DFT results

With HSE06, we obtain for tetragonal As4 Be1 Ge1 Si1 Zn1 (I4̄, #82) a net spin moment of 0.0 μB per atom.

With r²SCAN, we obtain for triclinic calcium nitride (P1̄, #2) a shear modulus μ of 23 GPa and a Young's modulus of 60 GPa.

Calculations on rhombohedral C2 Ta1 V2 (R3̄m, #166) with r²SCAN yield an enthalpy of formation of -0.6 eV per atom.

Calculations on Hf6N5 (C2/m) with r²SCAN yield a shear modulus μ of 136 GPa and a Young's modulus of 344 GPa.

Calculations on PrCuO2 (P63/mmc) with HSE06 (remark: 4f levels left out) yield a computed Eg (direct) of 3.82 eV.

With GGA-PBEsol, we obtain for a (0001)-oriented hexagonal B2 Pb1 Ti2 surface (P6̄m2, #187) a surface energy σ of 1.5 J m-2.

With r²SCAN, we obtain for tetragonal Ba1 P3 Ru4 (P4/mmm, #123) an enthalpy of formation of -0.8 eV per atom.

With r²SCAN, we obtain for rhombohedral Ca4 O6 Pd1 (R3̄c, #167) a net spin moment of 0.0 μB per atom.

Calculations on a (100)-oriented monoclinic O5 Pb1 Si1 Sr1 surface (C2/c, #15) (on: anion) with r²SCAN yield an anion-site hydrogen adsorption energy ΔE_ads of -1.36 eV.

Calculations on BaAgP (P63/mmc) with HSE06 yield a computed electronic band gap of 0.7 eV.

With a search for surface states (r²SCAN+rVV10), we obtain for rhombohedral Cl2 O3 Si2 (R3̄, #148) (remark: a learned potential puts a cut that couldn't be used 0.31 J/m² lower) a computed energy range of the band gap covered by surface states of 4.15 eV, a computed extent of occupied surface states into the band gap of 2.37 eV and a computed in-gap extent of unoccupied surface states below the bulk CBM of 1.78 eV.

Calculations on tetragonal Bi1 O1 Sc2 (P4/nmm, #129) with r²SCAN yield a shear modulus μ of 38 GPa and a Young's modulus of 100 GPa.

Calculations on orthorhombic B4 Co2 V1 (Immm, #71) with r²SCAN yield a mass density of 6.55 g cm⁻³, a formation energy with respect to competing phases of -4 meV atom⁻¹, a cohesive energy per atom of 6.07 eV per atom and a density of states at the Fermi energy of 0.30 per eV per atom.

Calculations on a (111)-oriented orthorhombic B1 Fe1 Ni1 surface (Fmmm, #69) with r²SCAN yield a r2SCAN E_ads(H₂O, molecular) of -0.68 eV.

With r²SCAN, we obtain for monoclinic thallium molybdate (C2, #5) an enthalpy of formation of -1.7 eV per atom.

With r²SCAN+rVV10, we obtain for tetragonal ordered CdTe₀.₈Se₀.₂ (I4̄, #82) an average volume per atom of 33 Å³/atom.

Calculations on the (001) surface of Zr2GaBi2Sb (P-4m2) with r²SCAN yield a surface energy σ of 0.6 J m-2.

With GGA-PBEsol, we obtain for tetragonal Al2 Ga1 Zr1 (P4/mmm, #123) a mass density of 5.33 g cm⁻³, a formation energy with respect to competing phases of 49 meV atom⁻¹ and a density of states at the Fermi energy of 0.44 per eV per atom.

With r²SCAN+rVV10, we obtain for SrSc2S4 (Pnma) a bulk elastic modulus of 78 GPa.

Calculations on monoclinic titanium aluminide (C2/m, #12) with r²SCAN yield an enthalpy of formation of -0.4 eV per atom. When TiAl (L10 (γ), P4/mmm) is measured, the formation enthalpy is -75.3 kJ/mol (298 K).

With the study of a defect (r²SCAN+rVV10, along one configuration coordinate), we obtain for P substituting for S in cubic germanium disulfide (I2₁3, #199) an acceptor emission bandwidth at RT of 0.35 eV and a defect Huang-Rhys factor S of 9.4.

With r²SCANh, we obtain for triclinic O32 Pd1 Sn8 Zn15 (P1̄, #2) a computed electronic band gap of 0.9 eV.

With r²SCAN, we obtain for Sm18Si4As17 (P-3m1) a bulk elastic modulus of 79 GPa.

Calculations on a (100)-oriented monoclinic Cd3 K2 Te4 surface (C2/c, #15) with r²SCAN+rVV10 yield a surface energy σ of 0.3 J m-2.